First-principles data

According to DFT-HSE06, Mn$_{2}$MgB$_{2}$ [I4/mmm] (remark: doubtful: it relaxed to a cell whose proportions differ from the given one's by over 8%) has a density of states within about 0.2 eV of the Fermi level of 0.412 states/eV per atom, a spin polarisation near the Fermi level of -43.22 %, a shear modulus (Hill average) of 58.82 GPa, a Young's modulus (Hill average) of 141.7 GPa, an elastic constant C11 of 146.4 GPa and an elastic constant C12 of 92.15 GPa.

According to rSCAN, Ag5Au2 [C2/m] has a density of states within about 0.2 eV of the Fermi level of 0.261 states/eV per atom.

According to SG4, BiNiNb$_{2}$ [P2$_{1}$/m] has a density of states within about 0.2 eV of the Fermi level of 0.818 states/eV per atom.

At the MS-B86bl level, Pd5AuIn4 [P4/mmm] (+1% biaxial strain in the (100) plane) shows a density of states within about 0.2 eV of the Fermi level of 0.345 states/eV per atom.

At the DFT-r2SCAN level, MoCrAs$_{2}$ [Pmc2$_{1}$] (P = 12 GPa) shows a density of states within about 0.2 eV of the Fermi level of 0.648 states/eV per atom.

At the optB88-vdW level, Re2MoTe6 [C2/m] shows a density of states within about 0.2 eV of the Fermi level of 0.642 states/eV per atom.

According to DFT-r2SCAN, A15 AuV$_{3}$ (uniaxially strained by +1% along [110]) has a density of states within about 0.2 eV of the Fermi level of 1.595 states/eV per atom, an energy relative to the unstrained cell of 0.741 meV/atom and a uniaxial stress, positive in tension of 1.783 GPa.

According to SCAN+rVV10, TiMo$_{2}$Se$_{6}$ [P$\bar{3}$1m] has a density of states within about 0.2 eV of the Fermi level of 0.412 states/eV per atom.

According to BEEF-vdW, Bi$_{2}$In$_{2}$Au$_{5}$Co [P3m1] (P = 2 GPa) (remark: doubtful) has a density of states within about 0.2 eV of the Fermi level of 0.493 states/eV per atom.

At the DFT-PBEsol level, alpha-elemental tantalum (+2.25% shear deformation between [001] and [110]) shows a density of states within about 0.2 eV of the Fermi level of 1.341 states/eV per atom, a mean Fermi velocity of 6.013 10⁵ m/s, an energy relative to the unstrained cell of 2.368 meV/atom and a shear stress of 1.759 GPa.

At the MS1 level, Ti5Co3 [P4/mmm] shows a density of states within about 0.2 eV of the Fermi level of 0.706 states/eV per atom, a spin polarisation near the Fermi level of 12.34 % and a largest spin moment on one atom of 1.332 μB.

According to TPSS, BiTi$_{2}$Nb$_{2}$Sb [I4mm] has a density of states within about 0.2 eV of the Fermi level of 0.774 states/eV per atom.

At the DFT (LDA) level, WCrP$_{8}$ [C2] shows a density of states within about 0.2 eV of the Fermi level of 0.181 states/eV per atom.

According to DFT-PBEsol, Pt$_{4}$Ir [Immm] has a density of states within about 0.2 eV of the Fermi level of 1.505 states/eV per atom.

According to DFT-r2SCAN, Li$_{3}$Ag$_{5}$ [P4/mmm] (+0.5% (110) biaxial strain) has a density of states within about 0.2 eV of the Fermi level of 0.325 states/eV per atom, an energy relative to the unstrained cell of 0.004 meV/atom and a mean in-plane stress, positive in tension of 0.165 GPa.

According to DFT-r2SCAN, CoTa$_{2}$Si$_{2}$ [P4/mbm] has a density of states within about 0.2 eV of the Fermi level of 0.723 states/eV per atom, a shear modulus (Hill average) of 99.28 GPa, a Young's modulus (Hill average) of 259.9 GPa, an elastic constant C11 of 366.3 GPa, an elastic constant C12 of 134.7 GPa and an elastic constant C13 of 196.1 GPa.

According to PBEsol+U+SOC, RhLaP [I4$_{1}$md] has a density of states within about 0.2 eV of the Fermi level of 0.561 states/eV per atom.

According to DFT-HSE06, CuLaO$_{3}$ [Pm$\bar{3}$m] (P = 4 GPa) has a density of states within about 0.2 eV of the Fermi level of 0.172 states/eV per atom.

At the r²SCAN+SOC level, Ag$_{5}$MgSr [I$\bar{4}$m2] shows a density of states within about 0.2 eV of the Fermi level of 0.370 states/eV per atom.

At the WC level, ZnFeMnMo [F$\bar{4}$3m] (at the lattice parameters of MoMnFeAl) shows a density of states within about 0.2 eV of the Fermi level of 0.917 states/eV per atom, a mean Fermi velocity of 1.810 10⁵ m/s, a spin polarisation near the Fermi level of -81.08 % and a largest spin moment on one atom of 0.781 μB.

According to DFT-PBEsol, AlPt$_{5}$Ge [P4/mmm] (at the lattice parameters of Pt$_{5}$InGe) has a density of states within about 0.2 eV of the Fermi level of 0.490 states/eV per atom, a shear modulus (Hill average) of 69.38 GPa, a Young's modulus (Hill average) of 183.8 GPa, an elastic constant C11 of 245.1 GPa, an elastic constant C12 of 156.7 GPa and an elastic constant C13 of 132.1 GPa.

According to DFT-r2SCAN, Sc6MgZnO2 [Fm-3m] (+1.6% biaxial strain in the (110) plane, other dimensions held) has a density of states within about 0.2 eV of the Fermi level of 0.503 states/eV per atom and a mean in-plane stress, positive in tension of 3.684 GPa.

At the DFT-r2SCAN level, Au$_{3}$Pt$_{4}$Cr [I4/mmm] shows a density of states within about 0.2 eV of the Fermi level of 0.581 states/eV per atom, a spin polarisation near the Fermi level of 26.04 % and a largest spin moment on one atom of 3.271 μB.

At the DFT-r2SCAN level, IrV$_{8}$ [I4/mmm] shows a density of states within about 0.2 eV of the Fermi level of 1.076 states/eV per atom.